aminated monoclinic HfO2(001), with 3.8 bridging NH2 and 3.8 bridging OH per nm², surface Hf atom (bonded to 5 O and N, and to Cl of the adsorbate; 1.3 Å below the adsorbate-free surface's top heavy atom) beside intact adsorbed Cl2, coverage 0.95 per nm² by r²SCAN on r²SCAN+rVV10 geometries (remark: the surface is metastable, as it has a lower form; at best metastable, as a reacted form is lower; a bond of the surface opens) → ground-state q_Bader(Hf) 2.59 e, Hf Bader charge (core-hole state, incl. hole charge) 2.72 e